| compound | symmetry | system | theory | remark | result |
|---|---|---|---|---|---|
| AgGaSe₂O₈ | C2/m | under uniaxial strain of +2.4% in the [001] direction | GGA-PBEsol | - | calculated band gap 0.84 eV |
| In4GaAs5 | I-4 | - | OFR2 | doubtful: it includes the strain energy of another functional's geometry | energy of formation -0.33 eV/atom |
| CoPtNi₂Si₄ | Amm2 | ordered, space group Amm2, 60% unlike pairs | SevenNet-0 (machine-learned potential) | doubtful: it relaxed to a cell whose proportions differ from the given one's by over 8% | volume 12.3 Å³/atom |
| chalcopyrite CdSnP₂ | I-42d | +1% isotropic strain within the (100) plane | PET-OMat-S (machine-learned potential) | - | energy relative to the unstrained cell 1.344 meV/atom; mean in-plane stress, positive in tension 0.788 GPa |
| Ge₃Si₆C | R3m | +2% isotropic strain within the (0001) plane | PET-OMAD-S (machine-learned potential) | - | energy relative to the unstrained cell 8.167 meV/atom; mean in-plane stress, positive in tension 3.446 GPa |
| B₄BiAsSb₂ | Amm2 | +1.6% isotropic strain within the (001) plane | r²SCAN | - | volume 18.0 Å³/atom |
| Mg2GdNi9 | R-3m | - | PBEsol+U+SOC | doubtful: the run may have ended in a false, metastable or unconverged electronic or spin state | net moment 0.73 μB/atom |
| In3As2Sb | P-3m1 | +2.4% uniaxial strain along [0001], other dimensions held | r²SCAN | - | density of states within about 0.2 eV of the Fermi level 0.450 states/eV per atom; energy relative to the unstrained cell 4.119 meV/atom; uniaxial stress, positive in tension 2.214 GPa |